Computed values

r²SCAN predicts that an O vacancy (charge +1; the missing O was bonded to 4 In; nearest metals In at 2.2 Å, In at 2.3 Å, In at 2.5 Å, In at 2.5 Å and Ga at 3.5 Å) in amorphous InGaZnO4 of low density (5.53 g/cm³) (remark: not checked against measurements; a learned potential made the glass; this form is never the stable one in HSE06) has an overall ESR hyperfine broadening from In, Ga and H nuclei (standard deviation σ) of 244.4 mT, an rms EPR linewidth ΔB_rms (whole pattern, In, Ga and H hyperfine structure, top-contributing nucleus left out) of 156.6 mT and a participation ratio P of the spin distribution (~170-atom cell, whole cell = 1) of 0.067.
LAK on r2SCAN geometries predicts that an O vacancy (charge +1; the missing O was bonded to 3 Ga; nearest metals Ga at 1.7 Å, Ga at 1.7 Å, Ga at 1.9 Å, Ga at 3.2 Å and Zn at 3.3 Å) in amorphous Ga-Zn oxide (Ga:Zn = 5:1) (remark: not checked against measurements; a learned potential made the glass; this form is never the stable one in HSE06) has an overall ESR hyperfine broadening from In, Ga and H nuclei (standard deviation σ) of 73.9 mT, an rms EPR linewidth ΔB_rms (whole pattern, In, Ga and H hyperfine structure, top-contributing nucleus left out) of 24.0 mT and a participation ratio P of the spin distribution (~170-atom cell, whole cell = 1) of 0.043.